Calculated properties

Task: estimate the PET-OMAD-S (machine-learned potential) result for Ga2PN (space group P3m1) (remark: doubtful: the cell and its end members may not have kept one structure).
Answer: energy of mixing from GaN and GaP in the P63mc structure 253.8 meV/atom

Task: estimate the PET-OMAD-S (machine-learned potential) result for Ga4PN3 (space group P3m1) (remark: doubtful: the cell and its end members may not have kept one structure).
Answer: energy of mixing from GaN and GaP in the P63mc structure 173.0 meV/atom